First-principles data

1. Al(CH3)3* → Al(CH3)2* + CH3* on Cl-precovered, Al-terminated Al3Ta(110) (8.6 Cl/nm²), slab cell with a surface area of 1.4 nm²: r2SCAN+rVV10//rev-vdW-DF2 (remark: the same calculation in rev-vdW-DF2 missed its lab check on clean surfaces' barriers; the layer has a lower arrangement that the search missed; the surface itself rearranges; counts from the reactant's rearranged layer; the top may be too high, as its layer is in a higher form than the reactant's; may include a further rebuilding of the surface; any barrier to entering the layer is left out; only an estimate, as no saddle converged) energy of the transition state relative to the gas-phase reactant 0.15 eV
2. monoclinic HfO2 (space group P21/c), In on Hf's site next to Zr on Hf's site, charge +1, spin 1, about C1 symmetry, nucleus: O with 1 Zr at 2.04 Å and 2 Hf at 2.08 to 2.16 Å, 2.67 Å from the atom with the most spin: PBEsol on HSE06 geometries isotropic ¹⁷O hyperfine coupling a -3.61 MHz, axial ¹⁷O hyperfine coupling b (A∥ = a + 2b) -8.52 MHz, quadrupole coupling eQVzz/h of ¹⁷O -1.70 MHz, net spin on the atom (in its Voronoi cell) 0.109 electrons
3. Rh in place of one Co atom 4.1 Å below the Al/Co-terminated CoAl(110) surface: rev-vdW-DF2 height of Rh above the clean surface's top atoms -4.12 Å, displacement of Rh from the lattice site 0.02 Å, distance from Rh to the nearest Al 2.50 Å, distance from Rh to the nearest Co 2.84 Å, Bader charge of Rh -2.47 e, largest displacement of a host atom 0.07 Å
4. beta-gallium oxide (space group C2/m), Cr at the Ga position, Ga_oct site, q = +1, 2 unpaired electrons: HSE06 (remark: its small supercell probably lowers the symmetry) distance from Cr to O (the nearest O) 1.85 Å, stretching force constant between Cr and O (the nearest O) 7.8 eV/Å², distance from Cr to O (the 2nd nearest O) 1.85 Å, stretching force constant between Cr and O (the 2nd nearest O) 5.2 eV/Å², distance from Cr to O (the 3rd nearest O) 1.89 Å, stretching force constant between Cr and O (the 3rd nearest O) 4.7 eV/Å²
5. LaF3(0001) facet, ligand transfer F* + HCOOH → HCOO* + HF, which hands HCOO to a top La atom (originally bonded to 9 F), 1.33 nm² slab cell: transition-state theory on r2SCAN+rVV10 (remark: this method missed its lab check on barriers; a lower path may exist; the products lie above the transition state; the saddle may be that of another motion) log10 of the rate of crossing the barrier in s⁻¹ (from the gas at 1 Torr, per free site, 350 °C) 4.8, log10 of the rate constant of crossing the barrier in s⁻¹ (from the adsorbed state, 150 °C) 6.8, log10 of the rate constant of crossing the barrier in s⁻¹ (from the adsorbed state, 250 °C) 7.8, log10 of the rate constant of crossing the barrier in s⁻¹ (from the adsorbed state, 350 °C) 8.5
6. clean alpha-Al2O3 (1-102), ordered monolayer of the thiol C12H26S (R-SH → RS* + H*, R = dodecyl, H* on a surface anion), grafting density 2.74 molecules/nm², 2 per simulation cell: rev-vdW-DF2 (remark: this kind of calculation missed its lab check; such tilts were far too large) mean tilt of the tails from the surface normal 60 degrees
7. AlAs (F-43m) with Be on 3.12% of the Al sites (6.8×10²⁰ cm⁻³), periodic array of neutral dopants, at the undoped r2SCAN lattice, no spin-orbit coupling: LAK on r2SCAN geometries (remark: not checked against measurements) Fermi level below the valence band edge (undoped host with as many holes in rigid bands) 0.146 eV, density of states at the Fermi level (undoped host with as many holes in rigid bands) 6.9e+21 per eV per cm³
8. clean Pt(111), surface Pt atom (bonded to 9 Pt, and to C of the adsorbate; 0.1 Å above the adsorbate-free surface's top heavy atom; one of 3 alike) beside the adsorbed product of the step Pt(MeCp)Me3 → C9H15Pt* + H* (Pt(MeCp)Me3 dissociates at a C-H bond of the ring's methyl), adsorption density 0.94 nm⁻²: PBEsol ΔSCF on r2SCAN+rVV10 geometries (remark: its lab check passed, but had no case like this; the program warned about the relaxation's electronic state; the product may have lower forms) core-level Pt 4f7/2 binding energy (from the Fermi level, calibrated to one measured line) 71.04 eV, core-level Pt 4f7/2 binding-energy shift (relative to the substrate's own line) -0.02 eV
9. SiH3(NiPr2) adsorbed on bare GaN(10-10), coverage 1.01 per nm², intact: rev-vdW-DF2//r2SCAN+rVV10 (remark: not checked against measurements; at best metastable, as a reacted form is lower in r2SCAN+rVV10) adsorption energy (negative if bound) -1.12 eV
10. solid Zr(C6H6NO)2(OtBu)2 (C6H6NO has SMILES [O-]Cc1ccccn1), molecular solid in P21/c, primitive cell of 8 formula units, assumed to pack like the corresponding titanium compound: rev-vdW-DF2 mean Zr-O bond length 2.021 Å, mean Zr-N bond length 2.410 Å, shortest intermolecular O-H contact 2.26 Å, shortest intermolecular C-H contact 2.54 Å, shortest intermolecular H-H contact 2.04 Å, shortest intermolecular Zr-C contact 4.26 Å
11. hydrogen interstitial defect in a-In-La-O, In/La = 5/1, charge -1 (hydroxyl), O–In bond length 2.14 Å, O–La 2.51 and 2.83 Å, H to next O 1.83 Å: r2SCAN (remark: a learned potential made the glass; this method's wavenumbers just missed their lab check) harmonic O-H stretch wavenumber 3420 cm-1, O-H bond length 0.978 Å, Bader charge of H 0.58 e
12. Au diffusion along the Rh(111)/O-terminated α-quartz SiO2(0001) coincidence interface, domain-matched at 13:4 surface unit cells, 13.9° twist, SiO2 carrying strains of -1.5% and -1.5%: RPBE (remark: the same calculation in r2SCAN missed its lab check; an idealized interface) activation energy including any defect formation (along [-101]) 2.43 eV, activation energy including any defect formation (along [1-21]) 2.43 eV, activation energy in the easiest direction minus the bulk's -0.77 eV, activation energy in the easiest direction minus the bulk's, plus the segregation energy -1.61 eV
13. cleavage of the Mo–O bond by HF in water for the MoO2(OH)-OMoO2OH cluster model of MoO3, 2 additional explicit waters, etchant concentration 1 mol/L, via initial coordination of the entering group to the metal: B3LYP-D4/C-PCM (remark: this method missed its lab check; the metal has fewer neighbors than in many solids, so may react far more easily than its film; the metal may hold too few waters; ωB97M-V's barriers on metals are below measured ones; forms with a further bridge, which can be much lower, were left out) Gibbs energy rise at 25 °C (between the two points that set ωB97M-V's barrier) 53.7 kJ/mol
14. zirconium nitride (space group Fm-3m), substrate-free layer, 1.13 nm thick, parallel to the (110) plane, 7-layer slab: PBEsol on rescaled r2SCAN geometries (remark: not checked against measurements) excess energy over the bulk crystal (0 K) 0.384 eV/atom, excess energy per nominal surface area (0 K) 2.94 J/m²
15. amorphous In-Ga-O with In:Ga = 2:1, O atom (neighbours Ga at 1.93 Å (which has 4 O), In at 2.10 Å (6 O), In at 2.17 Å (6 O), In at 2.34 Å (7 O)), defect-free, melt-quenched sample 4, broadened by 1 eV, energy scale aligned to the experimental peak of ZnO: LAK with a full core hole on r2SCAN geometries (remark: not checked against measurements; a learned potential made the glass) peak cross-section of the O K-edge absorption (1st of 2 peaks) 1.23 Mb, peak cross-section of the O K-edge absorption (2nd of 2 peaks) 1.07 Mb
16. single bismuth adatom at a close-packed step of Nb(110): transition-state theory on r2SCAN+rVV10 with PBEsol's prefactor (remark: this method missed its lab check on barriers; the program warned about an electronic state; the slab's magnetism may be an artefact) rate per path of descending the step by a hop (25 °C) 6.3e-05 s⁻¹, rate per path of descending the step by a hop (100 °C) 0.12 s⁻¹, rate per path of descending the step by a hop (250 °C) 680 s⁻¹, rate per path of descending the step by a hop (400 °C) 81000 s⁻¹
17. dinickel silicide (space group Pnma), Li at the Ni position, lowest-energy inequivalent site, rich limits bounded by the elemental phases or spontaneous vacancy formation, competing compounds not considered: RPBE on r2SCAN geometries (remark: not checked against measurements) solution energy (Ni-rich, Li from bulk Li) 0.35 eV, solution energy (Si-rich, Li from bulk Li) -0.42 eV
18. slab model of the monoclinic HfO2 (001) surface (P21/c, free-standing, 6 cation layers), unpassivated slab, 2×1 in-plane supercell, 1 Al in place of Hf and 1 H interstitial per 53 Å², dopants in the outermost cation plane: r2SCAN+rVV10 (remark: not checked against measurements) mean change on doping in the bond vectors of cation layer 1 (counted from the face near the dopants) 0.46 Å, mean change on doping in the bond vectors of cation layer 2 (counted from the face near the dopants) 0.19 Å, mean change on doping in the bond vectors of cation layer 3 (counted from the face near the dopants) 0.05 Å, mean change on doping in the bond vectors of cation layer 4 (counted from the face near the dopants) 0.02 Å, mean change on doping in the bond vectors of cation layer 5 (counted from the face near the dopants) 0.01 Å, mean change on doping in the bond vectors of cation layer 6 (counted from the face near the dopants) 0.01 Å
19. monoclinic zirconia (space group P2_1/c), complex of F at the O position and an interstitial F atom, charge +1, spin 1/2, on the O site with 3 Zr at a mean 2.09 Å, about C1 symmetry, nucleus: F with 3 Zr at 2.23 to 2.25 Å, 1 F at 2.24 Å and 3 O at 2.44 to 2.54 Å, part of the defect, 3.53 Å from the atom with the most spin: PBEsol on HSE06 geometries (remark: in a test radical the isotropic part was over 25% off the all-electron value) isotropic ¹⁹F hyperfine coupling a -3.16 MHz, axial ¹⁹F hyperfine coupling b (A∥ = a + 2b) 3.65 MHz
20. CH3 adsorbed on Ru(0001) precovered with 1.3 hfac per nm², 1.59 nm² cell, hfac: hexafluoroacetylacetonate: rev-vdW-DF2 shortest bond from adsorbate C to surface Ru 2.29 Å, longest C-H bond length within the adsorbate 1.13 Å
21. Sb-doped Zn2SnO4 (P4122), 25% Sb_Sn, 3.1×10²¹ cm⁻³, neutral dopants on a regular lattice, r2SCAN cell of the dopant-free crystal, SOC off: HSE06 on r2SCAN geometries (remark: not checked against measurements) Fermi level above the conduction band edge (undoped host with as many electrons in jellium) 2.056 eV
22. clean Mo(110), Cl atom (bonded to W, and to Mo of the surface; one of 2 alike) of intact adsorbed WCl5, adsorption density 0.89 nm⁻²: r2SCAN ΔSCF on r2SCAN+rVV10 geometries (remark: its lab check passed, but had no case like this; at best metastable, as a reacted form is lower) core-level Cl 2p3/2 binding energy (from the Fermi level, calibrated to one measured line) 198.74 eV
23. ruthenium monosilicide (space group Pm-3m), La at the Si position: r2SCAN Bader charge of La 1.02 e, magnetic moment of La 0 μB, relaxation volume 17.6 Å³, shortest La-Ru distance 2.69 Å, shortest La-Si distance 3.01 Å
24. gaseous propionic acid (EtCOOH), C atom (bonded to 2 O and C), one molecule in free space: CCSD(T) with a fixed core hole on r2SCAN+rVV10 geometries core-level C 1s binding-energy shift (relative to C bonded to 4 H in gaseous CH4) 4.33 eV
25. gaseous Se(NH2)(NEt2), name: amido(diethylamido)selenium: binary-encounter-Bethe (BEB) theory on Hartree-Fock orbitals with an ωB97M-V threshold (remark: not checked against measurements) electron-impact ionization rate coefficient (Maxwellian electrons, kT = 2 eV) 6.5e-16 m³/s, electron-impact ionization rate coefficient (Maxwellian electrons, kT = 3 eV) 4.5e-15 m³/s, electron-impact ionization rate coefficient (Maxwellian electrons, kT = 5 eV) 2.7e-14 m³/s, electron-impact ionization rate coefficient (Maxwellian electrons, kT = 10 eV) 1.3e-13 m³/s
26. amorphous In-Zn-O with In:Zn = 5:1, Zn atom (bonded to 4 O at 1.92 to 2.22 Å), defect-free, melt-quenched sample 5: r2SCAN (remark: such values missed their lab check; a learned potential made the glass) quadrupole coupling C_Q of ⁶⁷Zn 27.6 MHz, field-gradient asymmetry η 0.51
27. HfO2/SiO2 on strained Si0.75Ge0.25(001) with the in-plane lattice constant of Si, Si atom (bonded to 3 Si at 2.35 to 2.39 Å; 2.1 Å from the defect's centre; 3.0 Å into the Si0.75Ge0.25 from the Si0.75Ge0.25/SiO2 interface at the channel's upper face) at a Si vacancy (charge -2; 1.7 Å into the Si0.75Ge0.25 from the Si0.75Ge0.25/SiO2 interface at the channel's upper face) in a stack: r2SCAN ΔSCF on HSE06 geometries (remark: atoms' shifts narrowly missed their lab check; one small model of the interface; the alloy is an ordered stand-in; atoms move off their sites; the frozen core made Si's shifts 12% too large in test molecules) core-level Si 2p binding-energy shift (relative to the same atom without the defect) -1.60 eV
28. hexagonal boron nitride, complex of Be at the B position and Be at the B position, at the measured lattice, charge -1, spin 1/2, about C2 symmetry, nucleus: B with 3 N at 1.41 to 1.47 Å, 2.86 Å from the atom with the most spin, mean of 2 alike: HSE06 quadrupole coupling eQVzz/h of ¹¹B 3.74 MHz, field-gradient asymmetry η 0.26, net spin on the atom (in its Voronoi cell) 0.004 electrons, net p spin on the atom (in its PAW sphere) 0.002 electrons
29. zinc-blende GaAs (space group F-43m), Sn on Ga's site next to a vacancy of Ga, charge 0, spin 1, about Cs symmetry, nucleus: As with 3 Ga at 2.44 to 2.46 Å, with the most spin: PBEsol on HSE06 geometries (remark: probably depends on the cell's size; the isotropic part lacks core polarization; in a test radical the isotropic part was over 25% off the all-electron value) isotropic ⁷⁵As hyperfine coupling a 119 MHz, axial ⁷⁵As hyperfine coupling b (A∥ = a + 2b) 39.5 MHz
30. amorphous In-Ga-Zn-O (In:Ga:Zn = 1:1:4), O atom (bonded to 2 In and 2 Zn; 2.02 Å from the defect) at interstitial H (charge +1; as a hydroxyl; nearest metals Zn at 2.4 Å, Zn at 2.5 Å, Zn at 2.5 Å, Zn at 2.7 Å and In at 3.2 Å): r2SCAN (remark: not checked against measurements; a learned potential made the glass; without the cell's charged background, about 0.2 eV higher per unit of positive charge; with the core hole its sign may differ) initial-state O 1s binding-energy shift (relative to its element's mean in the defect-free film) 0.08 eV, initial-state O 1s binding-energy shift (relative to the same atom without the defect) 0.28 eV
31. amorphous InGaZnO4 with 6.9 OH per nm², Ti atom (in Cl2HOTi; bonded to O and 2 Cl, and to 2 O of the surface) of the adsorbed product of the step O-TiCl3* + H2O → O-TiCl2(OH)* + HCl (earlier: TiCl4 binds at O-H and loses Cl as HCl), coverage 0.86 per nm²: HSE06 ΔSCF on r2SCAN+rVV10 geometries (remark: its lab check passed, but had no case like this; one small patch, and a learned potential made the glass; the surface is metastable, as it has a lower form; its calibration, in a metal, may not carry over; the product may have lower forms; less sure, as electrons probably drifted into a level that the hole pulls down; less sure for a transition metal in a compound) core-level Ti 2p3/2 binding energy (from the vacuum level of the adsorbate-free surface, calibrated to one measured line) 462.95 eV
32. non-crystalline As2Se3, one CO molecule, diffusion bottleneck in a single cell, its center 2.17 Å from the closest atom of the guest-free glass, closest contact d(C–Se) = 3.07 Å: r2SCAN+rVV10 (remark: not checked against measurements; a learned potential made the glass) barrier to permeation (highest point of the easiest path through the glass, relative to the free gas) 0.53 eV, barrier to diffusion (highest point of the easiest path through the glass, relative to the lowest site) 0.75 eV, zero-point correction to the barrier to permeation 0.03 eV